Calculated properties

ZrNbC (space group R3m), on the lattice of TiNbC | DFT (r2SCAN) | mean distance to the nearest neighbour: 2.155 Å | mean distance from the Zr site to its 3 nearest neighbours: 2.225 Å
GeO3Zn (space group R-3c) | DFT-PBEsol (remark: doubtful) | mean distance to the nearest neighbour: 1.798 Å | mean distance from the Ge site to its 3 nearest neighbours: 1.724 Å
ceria (CeO2) (space group Fm-3m), ε_biax = +2.25% in the (001) plane, all other strains zero | DFT (r2SCAN) | mean distance to the nearest neighbour: 2.389 Å | shortest distance from Ce to its first shell of neighbours: 2.389 Å | longest distance from Ce to its first shell of neighbours: 2.389 Å
AgAuI2 (space group I4/mcm), fixed AgTlI2 cell | DFT (r2SCAN) | mean distance to the nearest neighbour: 3.102 Å | mean distance from the Au site to its 14 nearest neighbours: 3.836 Å
InNaO2 (space group R-3m), [0001] axis strained by -2.25%, remaining dimensions unchanged | DFT-PBEsol | mean distance to the nearest neighbour: 2.250 Å | shortest distance from In to its first shell of neighbours: 2.198 Å | longest distance from In to its first shell of neighbours: 2.198 Å
α-LiAlO2 (space group R-3m), +1.12% shear strain between [0001] and [1-100] | DFT-PBEsol | mean distance to the nearest neighbour: 1.957 Å | shortest distance from Li to its first shell of neighbours: 2.085 Å | longest distance from Li to its first shell of neighbours: 2.112 Å
AsGaP2Sb2 (space group I-4m2), fixed In2GaP2As cell | DFT-PBEsol | mean distance to the nearest neighbour: 2.454 Å | mean distance from the Sb site to its 4 nearest neighbours: 2.634 Å
CdSr (space group Pm-3m), +2.25% [001]/[110] shear strain | DFT-PBEsol | mean distance to the nearest neighbour: 3.410 Å | shortest distance from Cd to its first shell of neighbours: 3.410 Å | longest distance from Cd to its first shell of neighbours: 3.483 Å
CaCd2P2 (space group P-3m1), fixed CaZn2P2 cell | DFT-PBEsol | mean distance to the nearest neighbour: 2.539 Å | mean distance from the Cd site to its 4 nearest neighbours: 2.542 Å
delafossite CuO2Rh, ε_biax = +1.6% in the (0001) plane, all other strains zero | DFT (r2SCAN) | mean distance to the nearest neighbour: 1.901 Å | shortest distance from Rh to its first shell of neighbours: 2.070 Å | longest distance from Rh to its first shell of neighbours: 2.070 Å
As2Mg2Sr (space group P-3m1), fixed SrCd2As2 cell | DFT-PBEsol | mean distance to the nearest neighbour: 2.791 Å | mean distance from the Mg site to its 4 nearest neighbours: 2.697 Å
AlBN2 (space group Pm), +3.6% [010]/[100] shear strain | rev-vdW-DF2 | mean distance to the nearest neighbour: 1.536 Å | shortest distance from B to its first shell of neighbours: 1.377 Å | longest distance from B to its first shell of neighbours: 1.377 Å